Relaxed structures from a DFT study of O on Si's site at the quadruple Shockley stacking fault (4,4) on (0001) in SiC (P63mc); 4H polytype

They can include metastable forms, forms that only their symmetry keeps from distorting, and reference structures, such as a clean host or a free molecule. Many lattices were held, and may come from another functional. Learned potentials proposed many of the starting structures, and made any amorphous part.

A periodic cell with the fault and a point defect at one site (144 C, 1 O and 143 Si atoms), relaxed in r2SCAN:
288
Lattice="9.2277 -5.3276 0 0 10.6552 0 0 0 30.1986" pbc="T T T"
Si 4.614 -2.664 0.009
Si 7.689 -2.664 0.008
Si 0 0 0.008
Si 3.076 0 0.009
Si 6.152 0 0.009
Si 1.538 2.663 0.009
Si 4.614 2.663 0.008
Si 7.689 2.663 0.008
Si 0 5.327 0.008
Si 3.076 5.327 0.008
Si 6.151 5.327 0.009
Si 1.538 7.991 0.008
C 4.614 -2.664 1.901
C 7.689 -2.665 1.901
C -0.001 -0.001 1.901
C 3.076 -0.001 1.901
C 6.152 0 1.901
C 1.538 2.663 1.901
C 4.614 2.663 1.901
C 7.689 2.663 1.901
C 0 5.326 1.901
C 3.076 5.326 1.901
C 6.151 5.327 1.901
C 1.538 7.99 1.901
Si 6.152 -3.552 2.525
Si 1.538 -0.889 2.524
Si 4.615 -0.888 2.524
Si 7.69 -0.889 2.525
Si 0 1.775 2.524
Si 3.076 1.775 2.524
Si 6.152 1.775 2.525
Si 1.538 4.439 2.525
Si 4.614 4.439 2.525
Si 7.689 4.439 2.524
Si -0.001 7.102 2.524
Si 3.076 7.102 2.524
C 6.152 -3.552 4.412
C 4.615 -0.888 4.41
C 7.689 -0.889 4.412
C 0 1.776 4.411
C 3.076 1.776 4.411
C 6.152 1.776 4.412
C 9.227 1.774 4.409
C 1.538 4.439 4.412
C 4.614 4.439 4.412
C 7.689 4.439 4.41
C 3.077 7.102 4.409
C 1.538 9.766 4.409
Si 7.69 -4.44 5.042
Si 3.078 -1.778 5.037
Si 6.152 -1.777 5.043
Si 1.538 0.888 5.039
Si 4.614 0.888 5.042
Si 7.689 0.887 5.043
Si 9.226 3.55 5.037
Si 0 3.552 5.043
Si 3.077 3.552 5.043
Si 6.152 3.551 5.043
Si 1.538 6.216 5.04
Si 4.615 6.214 5.043
C 7.69 -4.439 6.935
C 6.151 -1.776 6.937
C 1.538 0.887 6.93
C 4.613 0.888 6.935
C 7.688 0.887 6.937
C 9.225 3.548 6.927
C -0.001 3.553 6.936
C 3.077 3.553 6.936
C 6.153 3.552 6.937
C 1.538 6.219 6.931
C 4.616 6.214 6.937
C 3.079 8.876 6.927
Si 1.538 9.76 7.538
Si 6.153 -3.552 7.563
Si 4.612 -0.888 7.557
Si 7.688 -0.888 7.564
Si 0.001 1.777 7.557
Si 3.075 1.777 7.557
Si 6.151 1.776 7.563
Si 9.226 1.775 7.558
Si 1.538 4.444 7.556
Si 4.616 4.439 7.565
Si 7.692 4.439 7.557
Si 3.077 7.102 7.558
C 4.607 -0.888 9.448
C 0.004 1.775 9.444
C 3.072 1.775 9.444
C 9.224 1.774 9.446
C 7.697 4.44 9.448
C 1.538 4.451 9.438
C 3.079 7.101 9.446
C 1.538 9.751 9.414
C 6.154 -3.551 9.451
C 7.684 -0.888 9.454
C 6.15 1.777 9.451
C 4.62 4.44 9.454
Si 0.024 -0.006 10.04
Si 3.052 -0.006 10.04
Si 4.613 -2.664 10.076
Si 7.694 -2.665 10.079
Si 6.14 0.001 10.079
Si 9.224 -0.002 10.079
Si 1.538 2.666 10.068
Si 4.61 2.663 10.079
Si 7.691 2.664 10.076
Si 3.079 5.326 10.079
Si 6.164 5.328 10.079
Si 1.538 7.981 10.068
C 0.124 -0.045 11.925
C 2.953 -0.046 11.925
C 1.538 2.86 11.9
C 4.613 -2.657 11.964
C 7.697 -2.661 11.968
C 6.097 0.003 11.967
C 9.207 0.009 11.968
C 4.607 2.666 11.968
C 7.691 2.671 11.964
C 3.097 5.337 11.968
C 6.207 5.33 11.967
C 1.538 7.958 11.959
O 1.538 0.585 12.356
Si 7.775 -4.427 12.603
Si 6.146 -1.775 12.596
Si 9.22 -1.773 12.608
Si 4.529 0.901 12.603
Si 7.661 0.893 12.596
Si 3.083 3.555 12.607
Si 6.158 3.553 12.596
Si 1.538 6.197 12.595
Si 4.642 6.221 12.596
Si 0.025 8.847 12.599
Si 3.052 8.847 12.599
C 7.705 -4.438 14.481
C 6.15 -1.773 14.48
C 9.222 -1.767 14.488
C 4.598 0.89 14.481
C 7.681 0.891 14.479
C 3.081 3.56 14.488
C 6.154 3.555 14.48
C 1.538 6.212 14.48
C 4.622 6.218 14.479
C 0.004 8.875 14.478
C 3.071 8.875 14.478
C 1.538 0.895 14.698
Si 6.159 -3.55 15.109
Si 4.607 -0.888 15.111
Si 7.686 -0.883 15.116
Si 0.001 1.788 15.121
Si 3.075 1.788 15.121
Si 6.144 1.778 15.109
Si 9.226 1.773 15.112
Si 1.538 4.44 15.117
Si 4.617 4.445 15.116
Si 7.697 4.44 15.111
Si 3.077 7.101 15.112
Si 1.538 9.766 15.118
C 6.153 -3.549 17.002
C 9.217 -3.54 17.024
C 4.611 -0.885 17.004
C 7.686 -0.883 17.006
C 3.086 1.788 17.024
C 6.15 1.778 17.002
C 9.226 1.775 17.004
C 1.538 4.441 17.009
C 4.617 4.445 17.006
C 7.692 4.442 17.005
C 3.077 7.103 17.004
C 1.538 9.756 17.02
Si 7.688 -4.436 17.635
Si 6.15 -1.773 17.629
Si 9.224 -1.769 17.637
Si 1.538 0.891 17.622
Si 4.615 0.892 17.635
Si 7.687 0.891 17.63
Si 3.079 3.558 17.637
Si 6.152 3.554 17.629
Si 1.537 6.217 17.631
Si 4.616 6.219 17.63
Si 0 8.878 17.635
Si 3.075 8.878 17.635
C 7.688 -4.439 19.521
C 3.077 -1.775 19.521
C 6.152 -1.774 19.517
C 1.538 0.89 19.516
C 4.615 0.889 19.521
C 7.689 0.891 19.517
C -0.001 3.557 19.523
C 3.076 3.557 19.523
C 6.152 3.553 19.517
C 9.225 3.552 19.521
C 1.538 6.219 19.518
C 4.614 6.218 19.517
Si 4.615 -2.662 20.146
Si 7.69 -2.662 20.145
Si 0.001 0.002 20.144
Si 3.075 0.002 20.144
Si 6.152 0.001 20.145
Si 1.538 2.665 20.144
Si 4.614 2.666 20.145
Si 7.689 2.666 20.146
Si 0 5.332 20.146
Si 3.076 5.332 20.146
Si 6.151 5.329 20.145
Si 1.538 7.994 20.145
C 4.614 -2.663 22.032
C 7.689 -2.662 22.032
C 0 0.001 22.032
C 3.076 0.001 22.032
C 6.152 0.001 22.032
C 1.538 2.666 22.032
C 4.614 2.665 22.032
C 7.689 2.665 22.033
C 0 5.33 22.033
C 3.076 5.33 22.033
C 6.151 5.329 22.032
C 1.538 7.993 22.033
Si 6.152 -3.551 22.658
Si 1.538 -0.886 22.657
Si 4.614 -0.887 22.657
Si 7.69 -0.886 22.658
Si 0 1.777 22.657
Si 3.075 1.777 22.657
Si 6.151 1.777 22.658
Si 1.538 4.442 22.657
Si 4.613 4.441 22.658
Si 7.69 4.441 22.657
Si 0 7.106 22.658
Si 3.076 7.106 22.658
C 6.152 -3.551 24.544
C 1.538 -0.887 24.544
C 4.614 -0.887 24.544
C 7.689 -0.887 24.544
C 0 1.777 24.544
C 3.076 1.777 24.544
C 6.151 1.777 24.544
C 1.538 4.441 24.544
C 4.613 4.441 24.544
C 7.689 4.441 24.544
C 0 7.105 24.545
C 3.075 7.105 24.545
Si 7.69 -4.439 25.174
Si 3.076 -1.775 25.175
Si 6.151 -1.775 25.174
Si 1.538 0.889 25.174
Si 4.613 0.889 25.174
Si 7.689 0.889 25.174
Si 0 3.553 25.174
Si 3.076 3.552 25.174
Si 6.152 3.553 25.174
Si 1.538 6.216 25.175
Si 4.614 6.217 25.174
Si 0 8.881 25.175
C 7.69 -4.44 27.067
C 3.076 -1.776 27.067
C 6.152 -1.776 27.067
C 1.538 0.888 27.067
C 4.613 0.888 27.067
C 7.689 0.888 27.067
C 0 3.552 27.067
C 3.075 3.552 27.067
C 6.152 3.552 27.067
C 1.538 6.216 27.067
C 4.614 6.216 27.067
C 0 8.88 27.067
Si 6.152 -3.552 27.69
Si 1.538 -0.888 27.69
Si 4.614 -0.888 27.69
Si 7.69 -0.888 27.69
Si 0 1.776 27.69
Si 3.076 1.776 27.69
Si 6.151 1.776 27.69
Si 1.538 4.44 27.69
Si 4.614 4.44 27.69
Si 7.689 4.44 27.69
Si 0 7.104 27.69
Si 3.076 7.104 27.69
C 6.152 -3.552 29.576
C 1.538 -0.889 29.577
C 4.614 -0.888 29.577
C 7.689 -0.889 29.576
C 0 1.775 29.576
C 3.076 1.775 29.577
C 6.152 1.775 29.576
C 1.538 4.439 29.576
C 4.614 4.439 29.576
C 7.689 4.439 29.577
C 0 7.103 29.576
C 3.076 7.103 29.577

A periodic cell with the fault and a point defect at one site (144 C, 1 O and 143 Si atoms), relaxed in r2SCAN:
288
Lattice="9.2277 -5.3276 0 0 10.6552 0 0 0 30.1986" pbc="T T T"
Si 7.683 -2.662 0.007
Si 3.069 0.001 0.007
Si 6.145 0.001 0.007
Si 9.22 0.001 0.007
Si 1.531 2.665 0.007
Si 4.607 2.665 0.007
Si 7.683 2.665 0.007
Si 3.069 5.329 0.007
Si 6.145 5.329 0.007
Si 9.221 5.329 0.007
Si 1.531 7.993 0.007
Si 4.607 7.993 0.007
C 7.678 -2.66 1.9
C 3.064 0.004 1.9
C 6.14 0.004 1.9
C 9.215 0.004 1.901
C 1.527 2.668 1.9
C 4.602 2.668 1.9
C 7.677 2.668 1.9
C 3.064 5.332 1.9
C 6.14 5.333 1.901
C 9.216 5.332 1.9
C 1.526 7.996 1.9
C 4.602 7.996 1.9
Si 9.216 -3.547 2.525
Si 4.601 -0.883 2.527
Si 7.676 -0.884 2.527
Si 3.064 1.78 2.526
Si 6.139 1.78 2.526
Si 9.215 1.781 2.525
Si 1.525 4.444 2.525
Si 4.601 4.445 2.525
Si 7.677 4.444 2.525
Si 3.064 7.109 2.526
Si 6.139 7.109 2.527
Si 1.526 9.772 2.526
C 6.134 -3.542 4.414
C 9.211 -3.545 4.412
C 4.596 -0.88 4.414
C 7.67 -0.881 4.414
C 3.06 1.782 4.413
C 6.134 1.782 4.413
C 9.21 1.784 4.411
C 1.521 4.447 4.412
C 4.596 4.447 4.411
C 7.673 4.447 4.412
C 3.06 7.112 4.413
C 1.522 9.775 4.413
Si 3.059 -1.767 5.048
Si 9.209 -1.768 5.043
Si 1.521 0.895 5.045
Si 4.596 0.895 5.048
Si 7.673 0.896 5.045
Si 3.058 3.558 5.045
Si 6.133 3.558 5.042
Si 9.212 3.56 5.045
Si 1.521 6.225 5.042
Si 4.596 6.223 5.045
Si 7.671 6.224 5.043
Si 6.13 -1.766 5.052
C 9.204 -1.764 6.933
C 1.517 0.898 6.938
C 4.591 0.898 6.944
C 7.67 0.899 6.938
C 3.054 3.559 6.938
C 6.128 3.559 6.932
C 9.209 3.564 6.938
C 1.518 6.229 6.932
C 4.592 6.224 6.938
C 7.666 6.227 6.933
C 3.054 8.891 6.944
C 6.122 -1.761 6.952
Si 9.204 -3.54 7.557
Si 1.518 -0.875 7.569
Si 4.579 -0.87 7.587
Si 7.667 -0.876 7.565
Si 3.053 1.783 7.569
Si 6.131 1.786 7.564
Si 9.208 1.788 7.562
Si 4.591 4.447 7.562
Si 7.665 4.449 7.553
Si 1.515 4.453 7.553
Si 3.055 7.113 7.564
Si 6.128 7.114 7.565
C 9.202 -3.539 9.438
C 9.208 1.79 9.448
C 4.589 4.447 9.449
C 7.657 4.448 9.433
C 1.513 4.461 9.433
C 4.563 -0.861 9.498
C 7.663 -0.875 9.451
C 3.049 1.788 9.461
C 6.129 1.785 9.451
C 3.055 7.115 9.45
C 6.125 7.117 9.452
C 1.512 9.781 9.461
Si 9.202 -5.311 10.066
Si 7.668 -2.653 10.073
Si 3.004 0.04 10.141
Si 6.125 0.013 10.086
Si 9.206 0.013 10.073
Si 1.509 2.674 10.065
Si 4.593 2.672 10.082
Si 7.669 2.676 10.075
Si 3.053 5.336 10.075
Si 6.128 5.337 10.073
Si 1.518 8.002 10.082
Si 4.587 8.004 10.086
C 1.527 2.862 11.888
C 9.048 5.235 11.888
C 4.6 -2.653 11.971
C 7.671 -2.655 11.96
C 6.134 0.003 11.97
C 9.207 0.016 11.959
C 4.608 2.668 11.97
C 7.672 2.658 11.962
C 3.07 5.343 11.962
C 6.126 5.334 11.959
C 1.53 7.992 11.97
C 3.048 0.014 12.104
Si 7.678 -4.429 12.579
Si 6.141 -1.772 12.59
Si 9.21 -1.774 12.579
Si 4.624 0.909 12.624
Si 7.677 0.891 12.591
Si 9.222 3.548 12.588
Si 3.074 3.555 12.588
Si 6.148 3.558 12.587
Si 1.528 6.212 12.587
Si 4.603 6.222 12.591
Si 3.061 8.857 12.624
O 1.808 0.73 12.82
C 1.652 0.82 14.409
C 6.164 -1.785 14.475
C 4.654 0.883 14.495
C 7.707 0.876 14.477
C 0.016 3.539 14.46
C 3.094 3.543 14.473
C 6.169 3.544 14.475
C 1.551 6.201 14.475
C 4.631 6.203 14.477
C 7.707 6.204 14.46
C 3.098 8.844 14.495
C 0.015 8.865 14.473
Si 0.045 1.748 15.022
Si 6.172 -3.561 15.103
Si 4.633 -0.901 15.114
Si 7.706 -0.904 15.103
Si 3.127 1.772 15.1
Si 6.183 1.771 15.115
Si 1.553 4.425 15.098
Si 4.633 4.43 15.105
Si 7.709 4.43 15.098
Si 0.016 7.089 15.105
Si 3.094 7.076 15.116
Si 1.565 9.721 15.1
C 0.04 1.75 16.945
C 6.172 -3.563 16.994
C 4.631 -0.9 17.002
C 7.708 -0.903 16.994
C 3.094 1.764 16.991
C 6.173 1.766 17.004
C 1.555 4.428 16.991
C 4.632 4.427 16.998
C 7.707 4.427 16.991
C 0.017 7.091 16.998
C 3.094 7.086 17.004
C 1.556 9.754 16.991
Si 7.717 -4.452 17.601
Si 6.17 -1.789 17.622
Si 1.56 0.873 17.611
Si 4.633 0.877 17.623
Si 7.709 0.874 17.624
Si 0.022 3.53 17.601
Si 3.092 3.541 17.619
Si 6.17 3.542 17.623
Si 1.554 6.201 17.623
Si 4.634 6.202 17.624
Si 0.015 8.867 17.619
Si 3.093 8.864 17.623
C 7.71 -4.448 19.495
C 6.166 -1.786 19.508
C 1.553 0.877 19.5
C 4.628 0.878 19.508
C 7.704 0.875 19.509
C 0.015 3.534 19.495
C 3.09 3.541 19.506
C 6.167 3.542 19.509
C 1.551 6.203 19.509
C 4.63 6.205 19.509
C 0.014 8.868 19.506
C 3.089 8.868 19.508
Si 7.705 -2.675 20.13
Si 3.089 -0.01 20.134
Si 6.165 -0.01 20.136
Si 1.552 2.652 20.131
Si 4.628 2.655 20.135
Si 7.704 2.653 20.135
Si 0.014 5.313 20.131
Si 3.09 5.317 20.135
Si 6.169 5.319 20.131
Si 1.55 7.98 20.135
Si 4.627 7.981 20.135
Si 0.015 10.645 20.131
C 7.7 -2.672 22.019
C 3.085 -0.008 22.021
C 6.161 -0.008 22.023
C 1.547 2.655 22.019
C 4.623 2.656 22.022
C 7.699 2.655 22.022
C 0.009 5.317 22.019
C 3.086 5.32 22.022
C 6.164 5.321 22.02
C 1.547 7.983 22.022
C 4.623 7.984 22.022
C 0.01 10.647 22.019
Si 4.622 -0.895 22.649
Si 7.698 -0.897 22.648
Si 0.009 1.768 22.647
Si 3.084 1.769 22.648
Si 6.16 1.768 22.649
Si 1.547 4.431 22.648
Si 4.624 4.433 22.648
Si 7.699 4.432 22.648
Si 0.009 7.094 22.648
Si 3.084 7.096 22.649
Si 6.161 7.096 22.648
Si 1.546 9.76 22.648
C 4.618 -0.893 24.536
C 7.694 -0.894 24.535
C 0.004 1.77 24.535
C 3.08 1.771 24.535
C 6.156 1.771 24.536
C 1.542 4.434 24.535
C 4.619 4.435 24.535
C 7.694 4.434 24.535
C 0.004 7.097 24.535
C 3.08 7.098 24.536
C 6.157 7.098 24.535
C 1.542 9.762 24.535
Si 6.155 -1.781 25.168
Si 1.541 0.883 25.168
Si 4.617 0.883 25.168
Si 7.693 0.883 25.168
Si 0.004 3.547 25.168
Si 3.08 3.547 25.167
Si 6.156 3.547 25.168
Si 1.541 6.21 25.168
Si 4.618 6.211 25.168
Si 7.693 6.211 25.168
Si 0.003 8.874 25.167
Si 3.079 8.875 25.168
C 6.151 -1.778 27.061
C 9.226 -1.778 27.061
C 1.537 0.886 27.061
C 4.613 0.886 27.061
C 7.688 0.886 27.061
C 3.075 3.55 27.061
C 6.151 3.55 27.061
C 9.227 3.549 27.061
C 1.537 6.213 27.061
C 4.613 6.214 27.061
C 7.688 6.214 27.061
C 3.075 8.877 27.061
Si 9.226 -3.553 27.686
Si 4.612 -0.889 27.686
Si 7.688 -0.89 27.686
Si 3.074 1.774 27.686
Si 6.15 1.774 27.686
Si 9.226 1.774 27.686
Si 1.536 4.438 27.686
Si 4.612 4.438 27.686
Si 7.688 4.438 27.686
Si 3.074 7.102 27.686
Si 6.15 7.102 27.686
Si 1.536 9.766 27.686
C 9.222 -3.551 29.573
C 4.608 -0.887 29.573
C 7.683 -0.887 29.573
C 3.07 1.777 29.573
C 6.146 1.777 29.573
C 9.222 1.777 29.573
C 1.532 4.441 29.573
C 4.608 4.441 29.573
C 7.683 4.441 29.573
C 3.07 7.105 29.573
C 6.146 7.105 29.573
C 1.532 9.768 29.573

A periodic cell with the fault and a point defect at one site (144 C, 1 O and 143 Si atoms), relaxed in r2SCAN:
288
Lattice="9.2277 -5.3276 0 0 10.6552 0 0 0 30.1986" pbc="T T T"
Si 7.69 -2.668 0.009
Si 3.076 -0.004 0.009
Si 6.152 -0.005 0.009
Si 1.538 2.66 0.009
Si 4.614 2.659 0.009
Si 7.69 2.659 0.009
Si 0 5.323 0.009
Si 3.075 5.323 0.009
Si 6.151 5.323 0.009
Si 1.538 7.987 0.009
Si 4.613 7.987 0.009
Si 0 10.651 0.009
C 7.689 -2.674 1.901
C 3.076 -0.01 1.901
C 6.152 -0.01 1.901
C 1.538 2.654 1.901
C 4.614 2.654 1.902
C 7.69 2.653 1.902
C 0 5.317 1.902
C 3.075 5.317 1.901
C 6.151 5.317 1.901
C 1.538 7.982 1.902
C 4.613 7.981 1.902
C 0 10.646 1.901
Si 4.614 -0.899 2.527
Si 7.69 -0.899 2.527
Si 0 1.766 2.527
Si 3.075 1.766 2.527
Si 6.152 1.765 2.527
Si 1.538 4.429 2.528
Si 4.613 4.429 2.527
Si 7.689 4.429 2.527
Si 0.001 7.092 2.529
Si 3.075 7.092 2.529
Si 6.151 7.092 2.527
Si 1.538 9.757 2.527
C 4.614 -0.904 4.413
C 7.691 -0.904 4.414
C 0 1.761 4.414
C 3.075 1.761 4.414
C 6.151 1.759 4.413
C 1.538 4.422 4.416
C 4.612 4.424 4.414
C 7.689 4.424 4.413
C 0.001 7.085 4.416
C 3.074 7.085 4.416
C 6.152 7.087 4.413
C 1.538 9.752 4.413
Si 6.153 -1.793 5.043
Si 1.538 0.872 5.047
Si 4.612 0.872 5.046
Si 7.689 0.871 5.047
Si 6.15 3.535 5.043
Si 4.614 6.199 5.047
Si 7.691 6.2 5.046
Si 0 8.861 5.045
Si 3.075 8.861 5.044
Si 0.001 3.535 5.05
Si 3.074 3.535 5.05
Si 1.538 6.194 5.054
C 6.156 -1.798 6.934
C 1.538 0.867 6.94
C 4.61 0.867 6.939
C 7.688 0.867 6.94
C 0.001 3.529 6.945
C 3.074 3.529 6.946
C 6.148 3.53 6.934
C 4.615 6.195 6.94
C 7.693 6.195 6.939
C 0 8.855 6.935
C 3.075 8.855 6.935
C 1.538 6.183 6.953
Si 4.616 -0.913 7.555
Si 7.69 -0.909 7.566
Si 0.003 1.754 7.571
Si 3.072 1.754 7.571
Si 6.148 1.755 7.564
Si 1.538 4.403 7.589
Si 4.613 4.419 7.566
Si 7.687 4.415 7.555
Si -0.001 7.08 7.567
Si 3.076 7.08 7.567
Si 6.155 7.083 7.564
Si 1.538 9.743 7.559
C 4.622 -0.919 9.434
C 7.682 4.409 9.434
C 1.538 9.74 9.439
C 7.691 -0.91 9.452
C 0.001 1.748 9.463
C 3.075 1.748 9.463
C 6.147 1.753 9.45
C 1.538 4.384 9.5
C 4.612 4.418 9.452
C 0 7.076 9.453
C 3.075 7.076 9.453
C 6.156 7.081 9.45
Si 7.691 -2.684 10.083
Si 3.072 -0.029 10.067
Si 6.15 -0.022 10.077
Si 1.538 2.583 10.143
Si 4.613 2.644 10.083
Si 7.687 2.64 10.075
Si 0 5.3 10.088
Si 3.076 5.3 10.088
Si 6.154 5.305 10.077
Si 1.538 7.969 10.075
Si 4.616 7.968 10.075
Si 0.003 10.626 10.067
C 3.244 -0.108 11.89
C 9.06 5.22 11.89
C 7.688 -2.669 11.971
C 6.164 -0.011 11.964
C 7.684 2.639 11.96
C 4.616 2.658 11.971
C 0.004 5.312 11.972
C 3.072 5.312 11.972
C 6.14 5.317 11.964
C 1.538 7.972 11.961
C 4.619 7.967 11.96
C 1.538 2.634 12.106
Si 6.146 -1.781 12.589
Si 9.203 -1.775 12.626
Si 4.618 0.887 12.59
Si 7.692 0.877 12.592
Si 6.158 3.547 12.589
Si 3.101 3.552 12.626
Si 1.538 6.206 12.592
Si 4.612 6.205 12.593
Si 7.686 6.214 12.59
Si 0.005 8.865 12.581
Si 3.071 8.865 12.581
O 1.538 1.202 12.821
C 1.538 1.022 14.41
C 7.687 -4.418 14.475
C 3.075 -1.754 14.462
C 6.148 -1.756 14.477
C 9.21 -1.737 14.497
C 4.617 0.909 14.474
C 7.69 0.911 14.479
C 3.094 3.591 14.497
C 6.156 3.572 14.477
C 1.538 6.233 14.477
C 4.614 6.238 14.479
C 0.001 8.902 14.462
Si 1.538 -0.833 15.023
Si 6.149 -3.529 15.107
Si 9.203 -3.504 15.102
Si 4.611 -0.865 15.1
Si 7.677 -0.857 15.117
Si 3.101 1.824 15.102
Si 6.155 1.799 15.107
Si 1.538 4.464 15.115
Si 4.627 4.471 15.117
Si 7.693 4.462 15.1
Si 0.004 7.127 15.105
Si 3.072 7.127 15.105
C 1.538 -0.839 16.947
C 6.152 -3.529 16.999
C 4.615 -0.865 16.993
C 7.686 -0.863 17.006
C 0 1.799 16.993
C 3.077 1.799 16.993
C 6.152 1.799 16.999
C 1.538 4.462 17.004
C 4.618 4.465 17.006
C 7.689 4.462 16.993
C 0.002 7.128 16.996
C 3.074 7.128 16.996
Si 7.689 -4.419 17.621
Si 6.15 -1.754 17.625
Si 9.226 -1.752 17.624
Si 3.071 -1.745 17.603
Si 1.538 0.916 17.613
Si 4.615 0.909 17.621
Si 7.691 0.913 17.625
Si 3.078 3.576 17.624
Si 6.154 3.574 17.625
Si 1.538 6.24 17.624
Si 4.613 6.241 17.625
Si 0.005 8.911 17.603
C 7.69 -4.421 19.508
C 3.071 -1.753 19.496
C 6.15 -1.756 19.51
C 1.538 0.908 19.502
C 4.614 0.907 19.508
C 7.691 0.908 19.511
C -0.001 3.57 19.51
C 3.077 3.57 19.51
C 6.154 3.571 19.51
C 1.538 6.235 19.51
C 4.613 6.236 19.511
C 0.005 8.902 19.496
Si 4.61 -2.643 20.132
Si 7.688 -2.646 20.137
Si 0.001 0.019 20.132
Si 3.075 0.019 20.132
Si 6.152 0.019 20.137
Si 1.538 2.681 20.135
Si 4.615 2.682 20.137
Si 7.694 2.685 20.133
Si 0 5.346 20.137
Si 3.076 5.346 20.137
Si 6.152 5.347 20.137
Si 1.538 8.012 20.131
C 7.689 -2.65 22.024
C 4.612 -2.649 22.021
C 0.001 0.014 22.021
C 3.076 0.014 22.021
C 6.152 0.014 22.024
C 1.538 2.677 22.023
C 4.615 2.677 22.024
C 7.692 2.679 22.021
C 0 5.341 22.024
C 3.076 5.341 22.024
C 6.152 5.342 22.024
C 1.538 8.006 22.021
Si 6.15 -3.538 22.649
Si 1.538 -0.875 22.649
Si 4.613 -0.874 22.65
Si 0 1.788 22.65
Si 3.076 1.788 22.65
Si 6.153 1.789 22.65
Si 7.69 4.453 22.65
Si 0.001 7.117 22.649
Si 3.075 7.117 22.65
Si 7.69 -0.875 22.651
Si 1.538 4.452 22.651
Si 4.614 4.453 22.651
C 6.151 -3.543 24.537
C 1.538 -0.88 24.537
C 4.614 -0.879 24.537
C 7.69 -0.88 24.538
C 0 1.784 24.537
C 3.076 1.784 24.537
C 6.153 1.785 24.537
C 1.538 4.448 24.538
C 4.614 4.448 24.538
C 7.69 4.448 24.537
C 0 7.112 24.537
C 3.075 7.112 24.537
Si 7.689 -4.432 25.169
Si 3.076 -1.768 25.169
Si 6.151 -1.768 25.169
Si 1.538 0.895 25.169
Si 4.614 0.896 25.169
Si 7.69 0.895 25.169
Si 0 3.559 25.17
Si 3.076 3.559 25.17
Si 6.152 3.559 25.169
Si 1.538 6.223 25.169
Si 4.613 6.223 25.169
Si 0 8.887 25.169
C 7.689 -4.437 27.062
C 3.076 -1.774 27.062
C 6.152 -1.774 27.062
C 1.538 0.89 27.062
C 4.614 0.89 27.062
C 7.69 0.89 27.062
C 0 3.554 27.062
C 3.076 3.554 27.062
C 6.152 3.554 27.062
C 1.538 6.218 27.062
C 4.614 6.218 27.062
C 0 8.881 27.062
Si 6.151 -3.55 27.688
Si 1.538 -0.887 27.688
Si 4.614 -0.887 27.688
Si 7.69 -0.887 27.688
Si 0 1.777 27.688
Si 3.076 1.777 27.688
Si 6.152 1.777 27.688
Si 1.538 4.441 27.688
Si 4.614 4.441 27.688
Si 7.69 4.441 27.688
Si 0 7.105 27.688
Si 3.076 7.105 27.688
C 4.614 -0.891 29.575
C 7.69 -0.892 29.574
C 0 1.772 29.574
C 3.076 1.772 29.574
C 6.152 1.772 29.575
C 1.538 4.436 29.574
C 4.613 4.436 29.575
C 7.689 4.436 29.575
C 0 7.1 29.575
C 3.075 7.1 29.575
C 6.152 7.1 29.575
C 1.538 9.764 29.575
